First-principles data

Within DFT-LDA, MgCuAg (space group Imma) (remark: doubtful: the cell and its end members may not have kept one structure) is found to have an E$_{mix}$ (ref. MgCu$_2$ and MgAg$_2$, both Fd$\bar{3}$m) of 21.03 meV per atom.